Computed values

Compound	Space group	System	Functional	Remark	Result
TlRbLa2O4	P-6m2	-	OFR2	doubtful	directionally averaged hole effective mass (harmonic mean) 1.893 m₀
Sr2PbH8	C2/m	-	OFR2	doubtful	directionally averaged hole effective mass (harmonic mean) 4.612 m₀
S	Pnnm	-	rev-vdW-DF2	doubtful	directionally averaged hole effective mass (harmonic mean) 1.636 m₀
MgAlInSnO6	R3	-	DFT (PBEsol)	doubtful	directionally averaged hole effective mass (harmonic mean) 1.700 m₀
C4H4AlI3N2	P-1	-	DFT-LDA	doubtful	directionally averaged hole effective mass (harmonic mean) 1.802 m₀
CsCN (cesium cyanide)	R3m	-	r2SCAN meta-GGA	-	directionally averaged hole effective mass (harmonic mean) 2.200 m₀
RuP4	C2221	-	r2SCAN+rVV10	-	directionally averaged hole effective mass (harmonic mean) 0.378 m₀
BaCa3O4	Cmmm	-	mBEEF	doubtful	directionally averaged hole effective mass (harmonic mean) 1.145 m₀
AgAlHBr3	P1	-	SCAN+rVV10	-	directionally averaged hole effective mass (harmonic mean) 1.582 m₀
rhombohedral LaAlO3	R-3c	+1.5% shear strain between [0001] and [11-20]	vdW-DF2	-	directionally averaged hole effective mass (harmonic mean) 1.562 m₀
ZnCN2 (zinc cyanamide)	P6_3/mmc	-	EV93	doubtful	directionally averaged hole effective mass (harmonic mean) 1.154 m₀
Fr3KBr4	Cmmm	-	v2-sregTM	doubtful	directionally averaged hole effective mass (harmonic mean) 1.537 m₀
tetragonal tungsten bronze K2LaNb5O15	P4/mbm	-3.6% biaxial (001) strain at constant perpendicular cell length	r2SCAN meta-GGA	-	directionally averaged hole effective mass (harmonic mean) 2.401 m₀; elastic strain energy 45.11 meV atom⁻¹; mean in-plane stress (negative in compression) -15.66 GPa
NiTa2O6	Cmmm	-	PBEsol+U	not the ground state; doubtful	directionally averaged hole effective mass (harmonic mean) 1.346 m₀
Al3GaO4	C2	-	r2SCAN meta-GGA	-	directionally averaged hole effective mass (harmonic mean) 1.158 m₀; median energy of optical transitions 7.452 eV
SnGeSe2	Pmn2_1	under uniaxial strain of +0.5% in the [100] direction	r2SCAN+rVV10	-	directionally averaged hole effective mass (harmonic mean) 0.274 m₀; elastic strain energy 0.101 meV atom⁻¹; σ_uniaxial (tensile > 0) 0.267 GPa